First-principles data

Sb migration along Si⁴⁺-O-Si⁴⁺ in amorphous SiO2 (model A, across site 10, Si-O-Si angle 128°) was studied in PET-MAD (a learned potential), where its formation energy (reference: atom in c-Si) equals 5.06 eV and its net energy change on hopping equals -0.606 eV.
Within r2SCAN, a Σ11(113) rhodium boundary with its compressed lattice site occupied by Si solute is found to have an average segregation energy per defect of 0.0172 eV, a grain boundary energy of 0.524 J/m2, an excess volume of 1.13 Å and a specific grain boundary resistance of 0.7151 fΩ m².